Simulation summary

crystal & system & theory & remark & total energy relative to the ferroelectric orthorhombic phase (Pca21) [meV per formula unit] \\
\hline
centrosymmetric orthorhombic (Pbcn) HfO₂ with Zr dopants on 25% of the metal sites & fully relaxed, single Hf₂₄Zr₈O₆₄ SQS & HSE06 on r2SCAN+rVV10 geometries & not checked against measurements & 7.4 \\
t-phase (P42/nmc) Hf₀.₂₅Zr₀.₇₅O₂ with an uncompensated O-vacancy concentration of 1.56% of O sites & fully relaxed, single Zr₂₄Hf₈O₆₃ SQS & DFT-r2SCAN & the same calculation in r2SCAN+rVV10 missed its lab check & 40.5 \\
P42/nmc tetragonal ZrO₂, Cd on 3.12% of cation sites, compensating O vacancies on 1.56% of O sites & fully relaxed, single Zr₃₁CdO₆₃ SQS & DFT-PBEsol & the same calculation in r2SCAN+rVV10 missed its lab check & 17.1 \\
La-Mo co-doped m-HfO₂ (P21/c), 12.5 cat% La and 6.25 cat% Mo & fully relaxed, single Hf₂₆La₄Mo₂O₆₄ SQS & DFT-r2SCAN & not checked against measurements; the monoclinic phase is strongly distorted & -38.9 \\
Sn-doped m-ZrO₂ (space group P21/c), 6.25 cat.% Sn, with uncompensated O vacancies at 1.56% of O sites & fully relaxed, single Zr₃₀Sn₂O₆₃ SQS & HSE06 on r2SCAN+rVV10 geometries & not checked against measurements & -48.0 \\
nonpolar orthorhombic Pbcn polymorph of Hf₀.₅Zr₀.₅O₂ at cation fractions of 6.25% Lu and 6.25% Ta & fully relaxed, single Hf₁₄Zr₁₄Lu₂Ta₂O₆₄ SQS & HSE06 on r2SCAN+rVV10 geometries & not checked against measurements & 9.9 \\
Sc-Ta co-doped m-ZrO₂ (P21/c), 12.5 cat% Sc and 12.5 cat% Ta & fully relaxed, single Zr₂₄Sc₄Ta₄O₆₄ SQS & DFT-r2SCAN & not checked against measurements & -51.7 \\
P42/nmc tetragonal HfO₂, Bi on 12.5% of cation sites, compensating O vacancies on 3.12% of O sites & fully relaxed, single Hf₂₈Bi₄O₆₂ SQS & HSE06 on r2SCAN+rVV10 geometries & the same calculation in r2SCAN+rVV10 missed its lab check; the tetragonal cell is distorted, and is tetragonal only on average & 2.6 \\
lanthanum- and fluorine-doped HfO₂ in the nonpolar Pbcn o-phase (3.12% of cation sites and 1.56% of anion sites, respectively) & fully relaxed, single Hf₃₁LaO₆₃F SQS & HSE06 on r2SCAN+rVV10 geometries & not checked against measurements & -6.8 \\
lutetium and niobium co-doped ZrO₂, antipolar orthorhombic phase (Pbca), at 6.25% and 6.25% of cation sites, respectively & fully relaxed, single Zr₂₈Lu₂Nb₂O₆₄ SQS & DFT-r2SCAN & not checked against measurements & -8.9 \\
Mo-substituted ZrO₂ in the antipolar orthorhombic Pbca structure with 12.5% dopant and 6.25% compensating vacancies, both on the cation sublattice & fully relaxed, single Zr₂₆Mo₄O₆₄ SQS & DFT-r2SCAN & not checked against measurements & 30.5 \\
ZrO₂ in the tetragonal P42/nmc phase with 12.5% yttrium and 12.5% niobium substitution on the cation sublattice & fully relaxed, single Zr₂₄Y₄Nb₄O₆₄ SQS & HSE06 on r2SCAN+rVV10 geometries & the same calculation in r2SCAN+rVV10 missed its lab check & -21.0 \\
centrosymmetric orthorhombic (Pbcn) Hf₀.₅Zr₀.₅O₂ with Te dopants on 3.12% of the metal sites & fully relaxed, single Zr₁₆Hf₁₅TeO₆₄ SQS & DFT-r2SCAN & not checked against measurements & 50.9 \\
monoclinic (P21/c) HfO2 with V on 6.25% of the cation sites and N on 3.12% of the anion sites & stress-free, one quasi-random Hf30V2O62N2 cell & DFT (LDA) & not checked against measurements & -54.6 \\
antipolar Pbca Hf₀.₅Zr₀.₅O₂ co-doped with 6.25% Gd and 3.12% Ti on the cation sublattice and charge-compensated by 1.56% vacancies on the O sublattice & fully relaxed, single Zr₁₅Hf₁₄Gd₂TiO₆₃ SQS & DFT-PBEsol & not checked against measurements & -6.4 \\
tetragonal (P42/nmc) Hf₀.₅Zr₀.₅O₂ co-doped with Ga on 3.12% and Sc on 3.12% of the cation sites, with compensating vacancies on 1.56% of the O sites & fully relaxed, single Hf₁₅Zr₁₅GaScO₆₃ SQS & DFT-r2SCAN & the same calculation in r2SCAN+rVV10 missed its lab check & 24.4 \\
P21/c ZrO₂ with 25% of the cations replaced by Ti & fully relaxed, single Zr₂₄Ti₈O₆₄ SQS & DFT-r2SCAN & not checked against measurements & -55.1 \\
tetragonal (P42/nmc) ZrO2 with Mg on 9.38% of the cation sites and compensating vacancies on 4.69% of the O sites & stress-free, one quasi-random Zr29Mg3O61 cell & r2SCAN+rVV10 & this method missed its lab check; a more distorted form of the stress-free polar phase is lower & -42.8 \\
yttrium and tantalum co-doped ZrO₂, antipolar orthorhombic phase (Pbca), at 3.12% and 3.12% of cation sites, respectively & fully relaxed, single Zr₃₀YTaO₆₄ SQS & DFT-PBEsol & not checked against measurements & -11.7 \\
nonpolar orthorhombic Pbcn polymorph of HfO₂ at cation fractions of 3.12% Al and 3.12% Nb & fully relaxed, single Hf₃₀AlNbO₆₄ SQS & DFT-r2SCAN & not checked against measurements & -0.4 \\
scandium- and fluorine-doped HfO₂ in the nonpolar Pbcn o-phase (3.12% of cation sites and 1.56% of anion sites, respectively) & fully relaxed, single Hf₃₁ScO₆₃F SQS & DFT (LDA) & not checked against measurements & 126.5 \\
P42/nmc tetragonal ZrO₂, Lu on 18.8% of cation sites, compensating O vacancies on 4.69% of O sites & fully relaxed, single Zr₂₆Lu₆O₆₁ SQS & r2SCAN+rVV10 & this method missed its lab check; the polar phase is strongly distorted; nearer to cubic than to tetragonal & -63.3 \\
Gd-Ta co-doped m-Hf₀.₅Zr₀.₅O₂ (P21/c), 6.25 cat% Gd and 6.25 cat% Ta & fully relaxed, single Hf₁₄Zr₁₄Gd₂Ta₂O₆₄ SQS & DFT (LDA) & not checked against measurements & -35.4 \\
Gd-doped monoclinic HfO₂ (P21/c) with Gd on 12.5% of cation sites and charge-compensating vacancies on 3.12% of O sites & fully relaxed, single Hf₂₈Gd₄O₆₂ SQS & DFT-r2SCAN & not checked against measurements & -31.7 \\